First-principles data

When Ca6SiGeO2 (space group Fm-3m, cubic) is calculated with GGA-PBEsol, the incompressibility is 64 GPa.
When the (001) face of Ag2Pd (space group Pnma, orthorhombic) (18.1 Å film) is calculated with HSE, the calculated band gap is 0.0 eV.
When the (110) face of Al2RhRu2Nb (space group P4mm, tetragonal) (4.3 Å film) is calculated with r²SCAN, the work function is 4.6 eV.
We ran HSE on S substituting for Se in FrLiHgSe2 (space group I-4m2) (1 in 10) (remark: doubtful: it includes the strain energy of another functional's geometry) and found that its substitution energy is 0.2 eV.
When the (110) surface of Fe2Ir3Zn (space group P4/mmm) (3.8 Å film) is calculated with HSE (remark: doubtful), the work function is 4.9 eV.
We ran HSE on the (100) face of Al4GaP4As (space group Imm2, orthorhombic) (7.8 Å film) and found that its calculated minimum direct energy gap is 2.094 eV.
When La substituting for Ba (site 2 of 2) in Ba6NO3F2 (space group C2/m) (1 in 18) is calculated with r2SCAN+SOC, the density of states N(E) averaged over approximately EF ± 0.4 eV is 0.231 states/eV per atom.
We ran r²SCAN on the (110) surface of MgLaZnIn (space group F-43m) (7.7 Å film) (remark: doubtful) and found that its work function is 3.7 eV.
When a neutral tin-on-tellurium antisite (next to 3 Sn) in MoSnTe4 (space group P-6m2, hexagonal) (24-atom cell, from the pure elements) is calculated with r²SCAN (remark: doubtful: it includes the strain energy of another functional's geometry), the formation enthalpy is -0.2 eV.
When the (110) face of PtRhFeMg (space group F-43m, cubic) (8.6 Å film) is calculated with HSE, the net magnetic moment μ is 1.1 μB per atom.
We ran rMS-RPBEl on the (11-20) surface of SnZrBr6 (space group R-3) (17.1 Å film) (remark: doubtful: it includes the strain energy of another functional's geometry) and found that its surface formation energy is 0.0 J m-2.
We ran HISS on NiCoTiZrGe2 (space group Pm, monoclinic) and found that its calculated band gap is 0.0 eV.
When the (110) face of InPdPtY (space group F-43m, cubic) (11.8 Å film) is calculated with r2SCAN+SOC, the density of states N(E) averaged over approximately EF ± 0.2 eV is 0.519 states/eV per atom.
When a neutral vacant antimony site in In2Ti5Sb (space group I4/mmm, tetragonal) (32-atom cell) is calculated with r²SCAN, the density of states N(E) averaged over approximately EF ± 0.4 eV is 0.985 states/eV per atom.
When the (010) face of PbCuAsO4 (space group P-1, triclinic) (11.4 Å film) is calculated with HSE, the calculated band gap is 3.3 eV.
We ran GGA-PBEsol on the (100) surface of Mn2ZrGe2 (space group I4/mmm) (3.8 Å film) (remark: doubtful: this method may have relaxed the cell to another structure than the given one) and found that its work function is 4.4 eV.
When Sb2ScBiSe3Te3 (space group Pm, monoclinic) is calculated with r2SCAN+D3(BJ), the volume per atom is 30 Å3/atom.
When PdSr2Ba6 (space group Fm-3m, cubic) is calculated with r2SCAN+SOC, the volume per atom is 59 Å3/atom.
We ran r²SCAN on a neutral vacant barium site (site 1 of 3) in Ag4AuBa5 (space group P4/mmm, tetragonal) (40-atom cell) and found that its density of states N(E) averaged over approximately EF ± 0.4 eV is 0.768 states/eV per atom.
We ran optB88-vdW on PdPtTeSe3 (space group Pc, monoclinic) and found that its density of states N(E) averaged over approximately EF ± 0.4 eV is 0.315 states/eV per atom.
When the (010) face of In5Ag (space group Cmmm, orthorhombic) (19.6 Å film) is calculated with r2SCAN+D3(BJ), the work function is 4.2 eV.
We ran r²SCAN on Ag4C4N4Te3S (space group Pm, monoclinic) and found that its directionally averaged hole effective mass (harmonic mean) is 0.530 m0 and its AgCNS–AgCNTe mixing energy (Pnnm endmembers as reference) is 8.502 meV atom⁻¹.
We ran v2-sregTM on a (110)-oriented slab of Ni4CoFe5 (about 8 Å thick ({310} on the underlying tetragonal axes), with Pd for the outermost Fe) and found that its density of states N(E) averaged over approximately EF ± 0.2 eV is 0.837 states/eV per atom, its near-EF spin polarization is -59.67 % and its largest atomic spin magnetic moment is 2.942 μB.
We ran optB88-vdW on substitutional chromium on the titanium site (site 4 of 5) in Ti5ZrHf2N8 (space group R3m, rhombohedral) (20% Cr) and found that its density of states N(E) averaged over approximately EF ± 0.4 eV is 0.371 states/eV per atom, its near-EF spin polarization is -6.79 %, its net spin magnetic moment per cell is 1.766 μB and its largest atomic spin magnetic moment is 1.998 μB.